[GW (G0W0@PBE)] yttrium lutetium oxide (YLuO3) (space group #156), uniaxial strain ∥ [0001]: +2.4%, transverse dimensions constant (remark: doubtful: the result may have an error that comes from the set-up or the analysis): computed bandgap = 4.44 eV
[PBE] magnesium zinc tungsten oxide (MgZnW2O8) (space group #3), (001) in-plane biaxial strain of +1%: computed bandgap = 3.05 eV
[LDA] Ti4In2CN (space group #164), -1.5% axial strain in the [11-20] direction: computed bandgap = 0.00 eV
[HSE06@PBE] HfGe4SiN8 (space group #12), -2.25% axial strain in the [001] direction: computed bandgap = 2.23 eV
[HSE06] In5P4As (space group #160): computed bandgap = 1.05 eV
[HSE06@PBE] GaS, sheet, +1.6% uniaxial strain in its plane, at right angles to a shortest lattice vector, other dimensions held: computed bandgap = 3.10 eV
[PBEsol] AgCrP2Se6 (space group #5): computed bandgap = 0.50 eV
[HSE06@PBE] GaAlAsSb (space group #156), (0001) in-plane biaxial strain of +1%: computed bandgap = 0.78 eV
[TPSS] V2O4Se (space group #12), 6 GPa: computed bandgap = 0.00 eV
[PBEsol] Y2HfZrO7 (space group Cm): computed bandgap = 4.38 eV
[r2SCAN] MnCoTe2 (space group P-3m1): computed bandgap = 0.00 eV
[PBE0] HfSi2O6 (space group C222): computed bandgap = 7.39 eV
[rev-vdW-DF2] molybdenum indium sulfide (Mo4InS8) (space group #216): computed bandgap = 0.00 eV
[SCAN] W2Mo intermetallic (space group #67), (001) in-plane biaxial strain of +3.6%: computed bandgap = 0.00 eV
[PBE] scandium gallium nitride (Sc2GaN3) (space group #164): computed bandgap = 0.80 eV
[GLLB-SC] rhombohedral BaTiO3: computed bandgap = 4.65 eV [lab value: BaTiO3 (perovskite, P4mm): band gap = 3.22 eV]